Simulation summary

At the r²SCAN level, MoRu3P2 (space group Pmc21) shows an electronic DOS at the Fermi energy of 0.34 per eV per atom.
At the r²SCAN level, Sc₄Pt₃Cu (space group R3̄m, No. 166) shows an electronic DOS at the Fermi energy of 0.54 per eV per atom.
According to r²SCAN, BaZrPt (space group P4/nmm) has an electronic DOS at the Fermi energy of 0.92 per eV per atom.
At the r²SCAN level, Sr4Cu3Mn2O4S4 (space group Ibam) shows an electronic DOS at the Fermi energy of 0.047 per eV per atom.
According to r²SCAN, SrCa₃Ir (space group C2/m, No. 12) has an electronic DOS at the Fermi energy of 0.53 per eV per atom.
According to r²SCAN, MgMnGa₂ (space group P4/mmm, No. 123) has an electronic DOS at the Fermi energy of 0.32 per eV per atom.
At the r²SCAN level, LaRhPdSnSb (space group P4/nmm, No. 129) shows an electronic DOS at the Fermi energy of 0.45 per eV per atom.
At the r²SCAN level, Ti5Si2Sb (space group I4/mcm) shows an electronic DOS at the Fermi energy of 0.84 per eV per atom.